First-principles data

Calculations on the reaction N-SiH2(NHtBu)* + NH3 → N-SiH2(NH2)* + tBuNH2 (co-reactant's ligand exchange; following N-H* + SiH2(NHtBu)2 → N-SiH2(NHtBu)* + tBuNH2; the grafted Si is bonded to one NH of the surface) on β-Si3N4(0001) with 6.0 NH2 and 6.0 NH per nm² (1.50 nm² cell) with r²SCAN+rVV10 yield a Si–N distance for the bond formed in the reaction, in the product of 1.72 Å.

Calculations on the reaction N-H* + SiMe3(NMe2) → N-SiMe3* + HNMe2 (SiMe3(NMe2) = (dimethylamino)trimethylsilane) on alpha-cristobalite SiO2(101) with 4.9 surface NH2 sites/nm² (supercell area of 1.63 nm²) with r²SCAN+rVV10 (remark: the slab has a lower form; the surface is metastable, as it has a lower form) yield a Si-N distance of the bond formed in the reaction, in the product geometry of 1.74 Å.

Calculations on the reaction N-H* + Si2Cl6 → N-Si(SiCl3)Cl2* + HCl (first ligand exchange; SiCl3 = trichlorosilyl) on 2×1-reconstructed silicon (100) surface with each dimer capped by one NH2 and one H, every NH2 at the same end along the row (simulation cell of area 1.18 nm²) with r²SCAN+rVV10 yield a final length of the Si-N bond formed in the reaction of 1.68 Å.

With r²SCAN+rVV10, we obtain for the reaction SiH4(g) → SiH3* + H* (dissociative adsorption; SiH3 goes to the N atom and H to the In atom) at two bonded surface atoms (bare In and bare N) on clean InN (10-10) facet (surface supercell of 1.61 nm²) a Si–N distance for the bond formed in the reaction, in the product of 1.72 Å and a H–In distance for the bond formed in the reaction, in the product of 1.73 Å.

With r²SCAN+rVV10, we obtain for the reaction N-H* + SiH2Cl2 → N-SiH2Cl* + HCl (first ligand exchange) on AlN (10-10) surface, NH2:Al = 1:1 and H:N = 1:1 in the top layer, NH2 on Al and H on N (surface supercell of 0.93 nm²) a Si–N distance for the bond formed in the reaction, in the product of 1.99 Å.

Calculations on the reaction Si-H* + Hf(NMe2)4 → Si-NMe2* + HfH(NMe2)3 (Hf(NMe2)4 = tetrakis(dimethylamido)hafnium) on 4H-SiC(0001) with 1 ML of H (one atop each surface Si) (supercell area of 0.98 nm²) with r²SCAN+rVV10 (remark: on the hexagonally stacked one of this polytype's two terraces) yield a Si-N distance of the bond formed in the reaction, in the product geometry of 1.73 Å.